DFT results

Q: What does transition-state theory on r2SCAN+rVV10 give for a lone copper adatom at an A step on Cu(111) whose edge has tantalum in every second site (remark: this method missed its lab check on barriers; the added element's arrangement is assumed; the prefactor is assumed, and may be tenfold off; only a scale, as the barrier is under 3 kT)?
A: The rate per path of descending the step by exchange (100 °C) is 1.4e+11 s⁻¹, the rate per path of descending the step by exchange (250 °C) is 2.9e+11 s⁻¹ and the rate per path of descending the step by exchange (400 °C) is 4.5e+11 s⁻¹.